Computed values

With DFT (LDA), we obtain for HfNiSi$_3$ [P2/m] a calculated bandgap energy of 0.00 eV.
With DFT-PBEsol, we obtain for ordered SrCuSi$_{0.5}$Ge$_{2.5}$ [Amm2] a volume per atom of 19.2 Å^3/atom.
With PET-OMat-S (machine-learned potential), we obtain for BaFeS$_2$O$_8$ [P$\bar{3}$m1] (+1.5% strain applied along the [0001] axis) a volume per atom of 15.3 Å^3/atom.
With DFT-PBEsol, we obtain for FeSn$_8$ [P$\bar{6}$2m] a softest optical mode frequency at q = 0 (negative if unstable) of 43.14 cm⁻¹.
With DFT-r2SCAN, we obtain for Ti$_6$NiS$_2$ [P$\bar{6}$2m] a D(E) averaged from about 0.2 eV below to about 0.2 eV above E$_F$ of 0.496 states/eV per atom.
With MACE-MPA-0 (machine-learned potential), we obtain for FeNi$_3$S$_4$ [P$\bar{4}$3m] a bulk modulus B$_0$ of 58 GPa.
With DFT-r2SCAN, we obtain for ordered Fr$_2$MgTe$_{0.5}$Se$_{1.5}$ [Cm] a ⟨d$_{NN}$⟩ (Te site, 2-fold coordination) of 2.841 Å.
With PET-OMAD-S (machine-learned potential), we obtain for Mg3Au2Zn [Cmmm] a volume per atom of 17.1 Å^3/atom.
With DFT-PBEsol, we obtain for Zr6CuAuAl4 [I4/mmm] a softest optical mode frequency at q = 0 (negative if unstable) of 79.73 cm⁻¹.
Calculations on Ni7Sn [Fm-3m] (at 4.5 GPa) with PBEsol+DMFT yield a maximum dynamically screened moment of a d shell in the paramagnetic state of 0.284 μ_B, a maximum equal-time d-shell moment of 1.049 μ_B and a quasiparticle mass renormalisation of 1.994.
Calculations on Be3Zn3S4Te2 [P3m1] (+0.75% biaxial strain in the (0001) plane) with DFT (LDA) yield a calculated bandgap energy of 1.26 eV.
With PET-MAD-S 1.6+D3(BJ) (machine-learned potential), we obtain for LuHI$_2$ [P6$_3$/mmc] (+1.6% [11$\bar{2}$0] uniaxial strain, lateral dimensions fixed) a total energy per atom referenced to zero strain of 1.982 meV per atom and a stress along the uniaxial loading direction (positive for tension) of 1.506 GPa.
With optB88-vdW, we obtain for Ru$_2$PtNiAl$_4$ [P4mm] a D(E) averaged from about 0.2 eV below to about 0.2 eV above E$_F$ of 0.425 states/eV per atom.
Calculations on PdAgZnAl [F$\bar{4}$3m] with DFT-r2SCAN yield a volume per atom of 14.8 Å^3/atom.
With DFT-r2SCAN, we obtain for Ba3Ni2O5 [Cmmm] a formation enthalpy of -2.08 eV per atom.
With DFT-HSE06, we obtain for CoAl2SO8 [Cmmm] (-1.6% biaxial strain in the (001) plane) a calculated bandgap energy of 1.78 eV.
Calculations on Fe3Co4Pt3 [P3m1] with EAM (force field) yield a softest optical mode frequency at q = 0 (negative if unstable) of 28.88 cm⁻¹.
With DFT-PBEsol, we obtain for ordered Sn$_{1.5}$Ge$_{3.5}$C [Cm] a volume per atom of 20.6 Å^3/atom.
With r2SCAN+SOC, we obtain for Mn3N2 [I4/mmm] (+2% biaxial strain in the (001) plane) (remark: not the ground state) a magnetic moment per atom of 1.79 μB/atom.
Calculations on Mg$_3$Y$_4$Sn [R$\bar{3}$m] with DFT-r2SCAN yield a volume per atom of 26.9 Å^3/atom.
With DFT-PBEsol, we obtain for Mn$_5$Ga$_6$ [Immm] a volume per atom of 13.3 Å^3/atom.
With SOGGA, we obtain for V$_5$C$_6$ [Cmmm] a D(E) averaged from about 0.4 eV below to about 0.4 eV above E$_F$ of 0.565 states/eV per atom.
Calculations on Cr$_2$FeGaN [P4/mmm] with PBEsol+SOC yield a D(E) averaged from about 0.2 eV below to about 0.2 eV above E$_F$ of 0.884 states/eV per atom, a maximum site-projected spin moment of 1.253 μ_B and a highest atom-resolved orbital moment m$_L$ in absolute value of 0.063 μ_B.
With DFT-HSE06, we obtain for Fe$_4$ZnGa$_3$ [R$\bar{3}$m] (remark: doubtful: the run may have ended in a false, metastable or unconverged electronic or spin state) a D(E) averaged from about 0.2 eV below to about 0.2 eV above E$_F$ of 0.361 states/eV per atom, a spin polarisation near the Fermi level of -46.87 % and a maximum site-projected spin moment of 2.822 μ_B.